First-principles data

* CaReF6 (R-3, No. 148), (11-20) biaxial strain, ε = +2%: PET-OMat-S (machine-learned potential) energy relative to the unstrained cell 1.095 meV/atom, mean in-plane stress, positive in tension 0.758 GPa
* Mg2Zn3CdSe4Te2 (P1, No. 1): HSE06 calculated band gap 2.38 eV
* TiCuGeSi (P4/nmm, No. 129): SevenNet-l3i5 (machine-learned potential) bulk modulus 130 GPa
* La2PtNiB2N2 (P-4m2, No. 115): SevenNet-0 (machine-learned potential) bulk modulus 164 GPa